DFT results

## SiO2: α-quartz with 3 C and 1 H added, and 3 Si removed, in charge state +1, structure 82fa89
PBEsol results
energy referenced to the starting point: -10.52 eV

## KH4F5 (I-42m)
r²SCAN+rVV10 results
ΔEf: -2.00 eV/atom